Cd₃Sn₃Bi₂AsSb₃ [Cm, no. 8]; r2SCAN+SOC (remark: doubtful: it includes the strain energy of another functional's geometry); excess enthalpy over a mechanical mixture of R3m CdSnAsSb and R3m CdSnBiSb: 1.216 meV per atom